Calculations on V substituting for Ti in Y2TiInN (P4/mmm) (16.7% V) with LDA yield a mean density of states in a window of roughly ±0.4 eV centred on EF of 0.745 states/eV per atom, a spin polarisation near the Fermi level of 5.26 %, a total spin magnetic moment of the cell of 6.192 μB and a highest spin moment of any atom of 1.817 μB.
With MACE-MPA-0 (machine-learned potential), we obtain for monoclinic Al3Ga2O8 (C2/m, #12) (remark: without LO-TO splitting) a highest Γ-point phonon frequency of 705 cm⁻¹.
With GGA-PBEsol, we obtain for K substituting for Sr (16-fold site) in Sr3Ag11 (C2/m) (1 in 6) a length of lattice vector a of 14.32 Å, a b-axis lattice constant of 9.829 Å, a cell parameter along the c axis of 4.602 Å, an average distance from the impurity site to the 16 nearest atoms of 3.399 Å and a lattice volume change on a per-atom basis of 0.145 %.
Calculations on Ti2ZnGe3 (Amm2) with r²SCAN yield a volume of 15.7 Å^3/atom.
Calculations on the (11-20) surface of Y3C2 (P-3m1) (7.2 Å film) with GGA-PBEsol yield a γ_surf of 1.48 J/m2.
Calculations on the (010) surface plane of monoclinic ordered Hg0.5Zn0.5Se (Cm, #8) (slab thickness = 10.3 Å) with HSE yield an electron affinity (EA) of 4.31 eV.
Calculations on I substituting for Te (I_Te) (site 1 of 3) in monoclinic zirconium tritelluride (P21/m, #11) (1 of 24 replaced) with rev-vdW-DF2 yield a mean density of states in a window of roughly ±0.4 eV centred on EF of 0.302 states/eV per atom.
Calculations on the (100) surface plane of tetragonal Ga2CuAsTe2 (I-4m2, #119) (slab thickness = 4.2 Å) with MS0 yield a calculated bandgap of 0.37 eV.
With GGA-PBEsol, we obtain for a neutral I-on-Cl antisite in Rb2ThCl2I4 (C2/m) (36-atom cell) a calculated largest gap near EF of 3.122 eV and a calculated gap between the highest occupied and lowest unoccupied levels of 3.122 eV.
Calculations on a neutral vacancy on the S sublattice (V_S) (site 2 of 3) in monoclinic W2NbS3Te3 (Cm, #8) (pure-element reservoirs, 27-atom supercell) with vdW-DF3-opt2 (remark: doubtful: it includes the strain energy of another functional's geometry) yield an E_f of 3.27 eV.
Calculations on cubic Mo3Ti (Fm-3m, #225) with EAM (force field) yield a volume of 16.0 Å^3/atom.
With HSE, we obtain for rhombohedral AcOH (R-3m, #166) a calculated bandgap of 4.44 eV.
With PET-MAD-S 1.6 (machine-learned potential), we obtain for a neutral Sb-on-As antisite defect (Sb_As) in trigonal In3As2Sb (P-3m1, #164) (pure-element reservoirs, 24-atom supercell) an E_f of 0.33 eV.
With HSE, we obtain for orthorhombic HfAgYS4 (Imma, #74) a ΔEf of -1.66 eV/atom.
Calculations on neutral interstitial Cl (Cl_i) in monoclinic AlSCl (P21/m, #11) (48-site supercell) with r²SCAN+D3(BJ) (remark: doubtful) yield a total spin magnetic moment of the cell of 0.000 μB and a highest spin moment of any atom of 0.000 μB.
With r²SCAN+SOC, we obtain for AlB2-type ScB2 (P6/mmm) a mean density of states in a window of roughly ±0.4 eV centred on EF of 0.265 states/eV per atom.